Simulation summary

F_O in amorphous In-Ga-Zn-O (In:Ga:Zn = 1:1:2), mean over sites by DFT-r2SCAN (remark: a learned potential made the glass; not checked against measurements; a lower hop is often missed; one hop doesn't show how mobile it is; the sites that gave a value needn't be typical) => minimum hopping barrier Eb of F in charge state +1 1.56 eV
an interstitial N2 molecule in amorphous In2O3, mean over sites beside voids by DD-PBE0 (remark: a learned potential made the glass; not checked against measurements; a lower hop is often missed; one hop doesn't show how mobile it is; the sites that gave a value needn't be typical) => lowest barrier for an elementary N₂ migration step at charge 0 1.49 eV
a-In-Sn-O (In:Sn = 1:1) containing an H_i defect, mean over sites by DFT-HSE06 (remark: a learned potential made the glass; not checked against measurements; in r2SCAN it would probably ionise first at some sites; a larger cell would probably lower r2SCAN's barrier at some sites) => minimum one-step diffusion barrier for H hopping between metal neighbors in the -1 charge state 0.82 eV
chlorine substituting for oxygen in amorphous indium zinc oxide with In:Zn = 5:1, mean over sites by DD-PBE0 (remark: a learned potential made the glass; not checked against measurements; a lower hop is often missed; one hop doesn't show how mobile it is) => minimum hopping barrier Eb of Cl in charge state +1 1.98 eV
H_i in amorphous InGaZnO₄, mean over 5 sites with 2 In around the site by DFT-HSE06 (remark: a learned potential made the glass; not checked against measurements; in r2SCAN it would probably ionise first at some sites; a larger cell would probably lower r2SCAN's barrier at most sites) => lowest elementary-step barrier for H leaving a metal to become a hydroxyl, charge -1 1.11 eV
a-In-Hf-O (In:Hf = 5:1) containing an H_i defect, mean over sites by HISS (remark: a learned potential made the glass; not checked against measurements) => Ea,min (single proton hop to another O, q = +1) 0.74 eV
O-site F dopant in a-Ga₂O₃, mean over sites by HSE06 (relaxed in HSE06) (remark: a learned potential made the glass; not checked against measurements; a lower hop is often missed; one hop doesn't show how mobile it is) => minimum hopping barrier Eb of F in charge state +1 1.39 eV
substitutional H on an O site in amorphous indium antimony oxide (In/Sb = 5/1), mean over sites by DFT-r2SCAN (remark: a learned potential made the glass; not checked against measurements; in r2SCAN it would probably ionise first at some sites) => lowest elementary-step barrier for H leaving a metal to become a hydroxyl, charge +1 0.86 eV, minimum one-step diffusion barrier for H hopping between metal neighbors in the +1 charge state 1.75 eV
O_i in a-In-Ga-Zn-O (In:Ga:Zn = 2:3:1), mean over sites by DD-PBE0 (remark: a learned potential made the glass; not checked against measurements; it may sooner change its charge at most sites; a lower hop is often missed) => lowest single-hop barrier (charge 0, the O-O bond passes to another pair of O) 1.49 eV